Simulation summary

We ran PBE on a neutral O self-interstitial in WRuIr2O8 (Cmmm, #65) (24-atom simulation cell) and found that its largest displacement of a host atom is 0.716 Å.
When a neutral Sr interstitial in SrMg2As2 (P-3m1) (under -3% of biaxial strain in the (0001) plane (on the ordered crystal's own axes), 30-atom cell) is calculated with PBE, the largest displacement of a host atom is 0.274 Å.
When neutral Li in an interstitial position in Ga2S2Se (Cc, #9) (30-atom simulation cell) is calculated with PBEsol, the largest displacement of a host atom is 0.307 Å.
When neutral H in an interstitial position in RuAl2 (I4/mmm, #139) (27-atom simulation cell) is calculated with r2SCAN, the largest displacement of a host atom is 0.199 Å.
When a neutral H interstitial in HfMoN2 (P-6m2) (36-atom cell) is calculated with PBEsol, the largest displacement of a host atom is 0.067 Å.
When a neutral O interstitial in WGeSi (P4/nmm) (24-atom cell) is calculated with PBEsol, the largest displacement of a host atom is 0.215 Å.
When neutral H in an interstitial position in Ga4TeSe3 (P3m1, #156) (32-atom simulation cell) is calculated with PBE+D3(BJ), the largest displacement of a host atom is 0.359 Å.
When a neutral H interstitial in Ta2PdS6 (C2/m) (27-atom cell) is calculated with rev-vdW-DF2, the largest displacement of a host atom is 0.106 Å.
We ran PBE on neutral Li in an interstitial position in CuAu-ordered InAlAs2 (P-4m2, #115) (32-atom simulation cell) and found that its largest displacement of a host atom is 0.065 Å.
When a neutral H interstitial in HgTe (F-43m) (32-atom cell) is calculated with PBEsol, the largest displacement of a host atom is 0.624 Å.
We ran PBE on neutral N in an interstitial position in TiCoGe (P31m, #157) (27-atom simulation cell) and found that its largest displacement of a host atom is 0.268 Å.
We ran r2SCAN on a neutral Au self-interstitial in Th3Au4 (R-3, #148) (28-atom simulation cell) and found that its largest displacement of a host atom is 0.759 Å.
When a neutral B self-interstitial in Co23B6 (Fm-3m, #225) (29-atom simulation cell) is calculated with PBE, the largest displacement of a host atom is 0.035 Å.
We ran PBE on a neutral Mn self-interstitial in Mn5O8 (C2/m, #12) (26-atom simulation cell) and found that its largest displacement of a host atom is 0.441 Å.
When a neutral vacancy on the O sublattice (site 1 of 6) in SnSiO4 (P2, #3) (36-atom simulation cell) is calculated with PBEsol, the largest displacement of a host atom is 0.648 Å.
We ran PBEsol on a neutral Sb interstitial in ZnSnSb2 (I-42d) (32-atom cell) and found that its largest displacement of a host atom is 1.879 Å.